With DFT (r2SCAN), we obtain for a Zn atom (with a share of the trapped electrons; neighbours O at 1.89, 1.98 and 2.00 Å; nearest metal In at 2.68 Å; 2.27 Å from the defect) at an O vacancy holding one H (charge -1; as H on metal; the missing O was bonded to 1 In, 1 Ga and 2 Zn; nearest metals Ga at 2.0 Å, In at 2.1 Å, Zn at 2.3 Å, Zn at 2.4 Å and In at 3.6 Å) in amorphous InGaZnO4 (a-InGaZnO4) (remark: not checked against measurements; a learned potential made the glass; it may ionize in a larger cell; metals trap two of the electrons, and in HSE06 such forms are almost never as stable as charge +1; without the cell's charged background, about 0.2 eV higher per unit of positive charge; with the core hole its sign may differ) a Zn 1s XPS binding energy shift (initial-state approximation) referenced to the mean of all Zn sites in the defect-free film of 0.24 eV and an initial-state chemical shift of the Zn 1s XPS binding energy from the same atom's defect-free value of 0.00 eV.